| formula | space group | system | method | surface energy per unit area [J/m^2] |
|---|---|---|---|---|
| AgPS<sub>3</sub>(110) slab | C2/m | slab thickness = 5.7 Å | SevenNet-0 (machine-learned potential) | 0.01 |